crystal	space group	system	theory	result
Hg2 Te3 Zn1	Imm2	(0 1 0) surface plane, 6.9 Å thin film	DFT-HSE06	calculated lowest direct band-gap energy E_dir 1.710 eV
Ag1 Cr1 P2 Se6	C2	two-dimensional (2D) nanosheet, layer count 1	rev-vdW-DF2	mean nearest-neighbour distance 2.327 Å; thickness t measured between outermost atomic centres 3.398 Å; lattice parameter along the a axis 6.330 Å
C1 O8 Si2 Sn1	C2	-	HSE06@PBE	calculated band-gap energy 4.76 eV
Ga1 In1 O6 Sc2	Cm	F_O defect (next to 1 Ga), on 1 of 18 sublattice sites	DFT-PBE	lattice parameter along the a axis 11.79 Å; lattice constant b 3.233 Å; c-axis length 7.151 Å; mean nearest-neighbor distance dNN of the dopant site 2.135 Å; relative change in mean atomic volume 3.541 %